| compound | symmetry | theory | density [g/cm³] |
|---|---|---|---|
| monoclinic MnFe | C2/m | DFT-r2SCAN | 7.02 |
| hexagonal Mg3Au | P6_3cm | DFT-r2SCAN | 5.64 |
| monoclinic Pb(NH3)2Br2 | C2/m | r2SCAN+rVV10 | 3.65 |
| rhombohedral Ca2LaIr9 | R-3m | DFT-r2SCAN | 15.1 |